Task: estimate the HSE06 result for Ba2CuIrGe6 [Amm2, No. 38].
Answer: DOS within ~0.2 eV of EF 0.353 states/eV per atom

Q: What does r2SCAN give for Ta5Rh2 [I4/mmm, No. 139] (remark: without LO-TO splitting)?
A: The maximum zone-center phonon frequency (no LO-TO splitting) is 197 cm^-1.

Task: estimate the PBEsol result for fluorite-type SrCl2 [Fm-3m] (-2.4% biaxial strain in the (111) plane).
Answer: strain energy 4.792 meV/atom and average of the two in-plane principal stresses (tension taken as positive) -1.098 GPa

Task: estimate the PBEsol+SOC result for Pt7Ni2 [P-31m, No. 162].
Answer: theoretical bandgap 0.00 eV

Task: estimate the PET-OMAD-S (machine-learned potential) result for AlPSe4 [I-4].
Answer: G_VRH 12.14 GPa, VRH Young's modulus 30.10 GPa, elastic constant C11 34.25 GPa, elastic constant C12 2.13 GPa, elastic constant C13 20.85 GPa and elastic constant C33 33.89 GPa

Q: What does r2SCAN give for Ca4Ir3RhAg2 [Cm, No. 8]?
A: The average volume per atom is 21.3 A^3/atom.

Experimentally, unstrained InSb (zincblende, F-43m) has a band gap of 0.18 eV (298 K).
Q: What does HSE06 give for InSb (+2% axial strain in the [110] direction) (remark: doubtful: the step to a band edge, which was taken from another method's bands, may not hold here)?
A: The theoretical bandgap is 0.24 eV.

Task: estimate the PBEsol+DMFT result for 1T-TiSe2 [P-3m1, No. 164].
Answer: largest long-lived d-shell local moment in the paramagnetic state 0.053 Bohr magnetons, largest unscreened (instantaneous) d-shell local moment 1.470 Bohr magnetons and quasiparticle mass enhancement factor m*/mb 1.091